Computed values

Within GGA-PBEsol, F6KRh (space group R-3) (at 10 GPa) is found to have a total magnetic moment per atom of 0.25 μB/atom.

AsBiSr2Zn (space group Cmc21) was studied in HSEsol, where its average electron effective mass equals 0.50 m₀.

Within r2SCAN meta-GGA, Sc2Se3 (scandium sesquiselenide) (space group Pnma) (remark: doubtful: the gap is so narrow that the bands may be inverted) is found to have a direction-averaged hole mass m_h (harmonic mean) of 0.665 m₀.

V6PdSb (space group Pm-3) was studied in r2SCAN meta-GGA (remark: doubtful: two programs disagree under PBEsol), where its density of states within about 0.2 eV of the Fermi energy equals 0.996 states/eV per atom.

Al3MnRh2 (space group P4/mmm) (in the MnCo2Al3 lattice) was studied in SOGGA, where its density of states within about 0.2 eV of the Fermi energy equals 0.458 states/eV per atom, its spin polarisation of the electronic states near the Fermi level equals -65.96 % and its maximum site-projected spin moment equals 1.505 Bohr magnetons.

Within SevenNet-l3i5 (machine-learned potential), RbScSe2 (space group R-3m) (remark: without LO-TO splitting) is found to have a highest optical phonon frequency at Γ of 251 1/cm.

As3Ga7NP3 (space group R3m) was studied in HISS, where its average electron effective mass equals 0.12 m₀.

Within r2SCAN meta-GGA, O6PbSn2Sr (space group R3) is found to have an average electron effective mass of 0.60 m₀.

Within r2SCAN meta-GGA, CsH2I (space group Pmmn) (+2.4% (001) biaxial strain, out-of-plane dimension fixed) is found to have a lowest zone-centre optic mode frequency (negative when imaginary) of -153.1 1/cm, a mean high-frequency relative permittivity of 2.571 and an isotropically averaged refractive index n(λ → ∞) of 1.603.

Within r²SCAN+rVV10, Mo5W3 (space group P4/mmm) (in the W3Cr5 lattice) is found to have a density of states within about 0.2 eV of the Fermi energy of 0.456 states/eV per atom.

NbCuNi6 (space group Cmmm) was studied in r2SCAN meta-GGA, where its density of states within about 0.2 eV of the Fermi energy equals 1.042 states/eV per atom.

Within DFT-LDA, Au2RhSc (space group P4/mmm) (+3% strain applied along the [110] axis) is found to have a V/N of 15.9 Å^3/atom.